The Sr–N complex (Sr(Zr)–N(O)) in monoclinic ZrO2 (space group P2_1/c, No. 14) (ground-state configuration in each charge state) was studied in DD-r²SCAN (remark: the supercell may bias an open shell's anisotropy; not checked against measurements), where its slope of the formation energy with tensile biaxial strain in the (001) plane (charge +2, Fermi level at the valence band top) equals -143 meV/% and its slope of the formation energy with tensile strain under uniaxial stress along [100] (charge +2, Fermi level at the valence band top) equals -68 meV/%.
Within DD-r²SCAN, Cd on Ga's site in β-Ga2O3 (space group C2/m) (in its lowest form at each charge) (remark: the supercell may bias an open shell's anisotropy; not checked against measurements) is found to have a slope of the formation energy with tensile biaxial strain in the (001) plane (charge +1, Fermi level at the valence band top) of -188 meV/% and a slope of the formation energy with tensile strain under uniaxial stress along [100] (charge +1, Fermi level at the valence band top) of -31 meV/%.
Within DFT-HSE06, the Si–N complex (Si(Y)–N(O)) in cubic Y2O3 (ground-state configuration in each charge state) (remark: the supercell may bias an open shell's anisotropy; not checked against measurements) is found to have a slope of the formation energy with tensile biaxial strain in the (001) plane (charge +1, Fermi level at the valence band top, minimum over orientations) of 74 meV/%, a slope of the formation energy with tensile biaxial strain in the (001) plane (charge +1, Fermi level at the valence band top, maximum over orientations) of 134 meV/%, a slope of the formation energy with tensile strain under uniaxial stress along [110] (charge +1, Fermi level at the valence band top, minimum over orientations) of 9 meV/% and a slope of the formation energy with tensile strain under uniaxial stress along [110] (charge +1, Fermi level at the valence band top, maximum over orientations) of 69 meV/%.
Within DD-r²SCAN, the Si–La complex (Si(Hf)–La(Hf)) in hafnon (HfSiO4) (ground-state configuration in each charge state) (remark: the supercell may bias an open shell's anisotropy; not checked against measurements) is found to have a slope of the formation energy with tensile biaxial strain in the (001) plane (charge -2, Fermi level at the valence band top) of -452 meV/%, a slope of the formation energy with tensile strain under uniaxial stress along [100] (charge -2, Fermi level at the valence band top, minimum over orientations) of -215 meV/% and a slope of the formation energy with tensile strain under uniaxial stress along [100] (charge -2, Fermi level at the valence band top, maximum over orientations) of -213 meV/%.
The Li–C complex (Li(i)–C(Si)) in alpha-quartz SiO2 (ground-state configuration in each charge state) was studied in DFT-HSE06 (remark: the supercell may bias an open shell's anisotropy; not checked against measurements), where its slope of the formation energy with tensile biaxial strain in the (001) plane (charge 0) equals -26 meV/%, its slope of the formation energy with tensile strain under uniaxial stress along [100] (charge 0, minimum over orientations) equals -50 meV/% and its slope of the formation energy with tensile strain under uniaxial stress along [100] (charge 0, maximum over orientations) equals 15 meV/%.
Within DFT-HSE06, La on Hf's site next to interstitial Li in monoclinic HfO2 (space group P21/c) (in its lowest form at each charge) (remark: the supercell may bias an open shell's anisotropy; not checked against measurements) is found to have a slope of the formation energy with tensile biaxial strain in the (001) plane (charge +2, Fermi level at the valence band top) of -244 meV/% and a slope of the formation energy with tensile strain under uniaxial stress along [100] (charge +2, Fermi level at the valence band top) of -16 meV/%.
Within DFT-r2SCAN, the Sr–C complex (Sr(Hf)–C(O)) in ordered Hf0.5Zr0.5O2 (space group Pc, No. 7) (ordered alloy, lowest-energy configuration for each charge state) (remark: the supercell may bias an open shell's anisotropy; not checked against measurements) is found to have a slope of the formation energy with tensile biaxial strain in the (001) plane (charge -1, Fermi level at the valence band top) of -237 meV/% and a slope of the formation energy with tensile strain under uniaxial stress along [100] (charge -1, Fermi level at the valence band top) of -80 meV/%.
Al-site Mn (Mn(Al)) in rhombohedral LaAlO3 (space group R-3c, No. 167) (ground-state configuration in each charge state) was studied in DD-r²SCAN (remark: rough, as the host's stress is far from linear; the supercell may bias an open shell's anisotropy; not checked against measurements), where its slope of the formation energy with tensile biaxial strain in the (001) plane (charge +1, Fermi level at the valence band top) equals -22 meV/% and its slope of the formation energy with tensile strain under uniaxial stress along [100] (charge +1, Fermi level at the valence band top) equals -5 meV/%.
Sn-site Pd (Pd(Sn)) in rutile SnO2 (space group P4_2/mnm, No. 136) (ground-state configuration in each charge state) was studied in HSEsol (remark: the supercell may bias an open shell's anisotropy; not checked against measurements), where its slope of the formation energy with tensile biaxial strain in the (001) plane (charge -1, Fermi level at the valence band top) equals 37 meV/% and its slope of the formation energy with tensile strain under uniaxial stress along [100] (charge -1, Fermi level at the valence band top) equals 7 meV/%.
Within DFT-r2SCAN, the Si–C complex (Si(Al)–C(Al)) in α-Al2O3 (ground-state configuration in each charge state) (remark: the supercell may bias an open shell's anisotropy; not checked against measurements) is found to have a slope of the formation energy with tensile biaxial strain in the (001) plane (charge +1, Fermi level at the valence band top) of 344 meV/% and a slope of the formation energy with tensile strain under uniaxial stress along [100] (charge +1, Fermi level at the valence band top) of 121 meV/%.
The F–Mo complex (F(i)–Mo(In)) in bixbyite In2O3 (space group Ia-3, No. 206) (ground-state configuration in each charge state) was studied in DD-r²SCAN (remark: the supercell may bias an open shell's anisotropy; not checked against measurements), where its slope of the formation energy with tensile biaxial strain in the (001) plane (charge 0, minimum over orientations) equals -20 meV/%, its slope of the formation energy with tensile biaxial strain in the (001) plane (charge 0, maximum over orientations) equals -7 meV/%, its slope of the formation energy with tensile strain under uniaxial stress along [110] (charge 0, minimum over orientations) equals -24 meV/% and its slope of the formation energy with tensile strain under uniaxial stress along [110] (charge 0, maximum over orientations) equals 13 meV/%.
Cr on Ge's site in rutile GeO2 (space group P42/mnm) (in its lowest form at each charge) was studied in DFT-r2SCAN (remark: the supercell may bias an open shell's anisotropy; not checked against measurements), where its slope of the formation energy with tensile biaxial strain in the (001) plane (charge +1, Fermi level at the valence band top) equals 4 meV/% and its slope of the formation energy with tensile strain under uniaxial stress along [100] (charge +1, Fermi level at the valence band top) equals 1 meV/%.